Within DFT-r2SCAN, tetragonal Sr2Pd4SnAs3 in P-4m2 is found to have an EFG tensor eigenvalue Vzz for Sr of -1.64 ×10²¹ V/m², an asymmetry parameter η of the Sr EFG tensor of 0.89, a modulus of the strontium nuclear quadrupole coupling e²Qq/h of 12.1 MHz, a highest nuclear quadrupole resonance frequency of strontium of 1.89 MHz, an EFG tensor eigenvalue Vzz for Sn of -19.7 ×10²¹ V/m² and an asymmetry parameter η of the Sn EFG tensor of 0.00. orthorhombic Cs2LiNbSe4 in Fddd was studied in r2SCAN+rVV10, where its EFG tensor eigenvalue Vzz for Cs equals 2.58 ×10²¹ V/m², its asymmetry parameter η of the Cs EFG tensor equals 0.09, its modulus of the cesium nuclear quadrupole coupling e²Qq/h equals 0.214 MHz, its highest nuclear quadrupole resonance frequency of cesium equals 0.046 MHz, its EFG tensor eigenvalue Vzz for Li equals -0.046 ×10²¹ V/m² and its asymmetry parameter η of the Li EFG tensor equals 0.35. Within DFT-r2SCAN, monoclinic Cs2HfCl2F4 in C2/m is found to have a r2SCAN-calculated gap in the absence of spin-orbit effects of 6.30 eV. Within r2SCAN+rVV10, monoclinic K6Br5 in C2/m is found to have a mean atoms-in-molecules (AIM) basin volume for K of 24.4 Å^3 and a mean atoms-in-molecules (AIM) basin volume for Br of 49.2 Å^3. tetragonal Ti2PdCu in P4/mmm was studied in DFT-r2SCAN, where its interband contribution to ε2 at 3 eV equals 13 and its interband contribution to ε2 at 5 eV equals 9.8. HfCoGe in Pnma was studied in DFT-r2SCAN, where its average spin moment ms per Co site including the moments it induces equals 0.92 μ_B. monoclinic Ga3SiCN3 in Pm was studied in DFT-r2SCAN, where its 4s orbital population per Ga atom (occupied states) equals 0.7, its centroid of the occupied Ga 4s PDOS (E_VBM = 0) equals -7.11 eV, its 4p orbital population per Ga atom (occupied states) equals 1.0, its centroid of the occupied Ga 4p PDOS (E_VBM = 0) equals -3.63 eV, its 3p orbital population per Si atom (occupied states) equals 1.5 and its centroid of the occupied Si 3p PDOS (E_VBM = 0) equals -5.13 eV. Within DFT-r2SCAN, rhombohedral Pt6Zn8Al in R-3 is found to have a real permittivity ε′ at 633 nm of -8.7 and an imaginary part of the relative permittivity at 633 nm of 9.1.